First-principles data

Task: estimate the HSE06 ΔSCF on r²SCAN+rVV10 geometries result for a C atom (bonded to H and 2 N; C-N 1.32 to 1.33 Å) of intact adsorbed 1,2,4-triazole on amorphous SiO$_2$ with 4.1 F atoms/nm² (coverage 0.69 per nm²) (remark: not checked against measurements; one small patch, and a learned potential made the glass; the surface is metastable, as it has a lower form).
Answer: core-level C 1s binding-energy shift (relative to C bonded to H and 2 N in gaseous triazole, 1.32 and 1.34 Å from its heavy neighbours) 0.96 eV

Q: What does r²SCAN ΔSCF on r²SCAN+rVV10 geometries give for a C atom (in a molecule with no bond to the surface; bonded to 3 H and N; one of 8 alike) of intact adsorbed Hf(NMe2)4 on β-Si$_3$N$_4$(0001) surface with 6.0 NH$_2$ and 6.0 NH groups per nm² (coverage 0.67 per nm²) (remark: not checked against measurements)?
A: The C 1s binding-energy shift relative to gas-phase Hf(NMe2)4 (C bonded to 3 H and N), averaged over 8 atoms of this kind is -0.62 eV, the ground-state (initial-state) contribution to the C 1s binding-energy shift relative to C bonded to 3 H and N in gaseous Hf(NMe2)4, averaged over 8 such atoms is -0.05 eV and the final-state effect on the carbon 1s binding-energy shift relative to carbon bonded to 3 H and N in gas-phase Hf(NMe2)4, averaged over 8 such sites is -0.57 eV.

Q: What does HSE06 ΔSCF on r²SCAN+rVV10 geometries give for a C atom (in a molecule with no bond to the surface; bonded to H, N and C; one of 2 alike) of intact adsorbed pyrrole on am-HfO$_2$ with a surface OH concentration of 6.7 per nm² (coverage 0.84 per nm²) (remark: not checked against measurements; one small patch, and a learned potential made the glass)?
A: The core-level C 1s binding-energy shift (relative to C bonded to H, N and C in gaseous pyrrole) is -0.84 eV.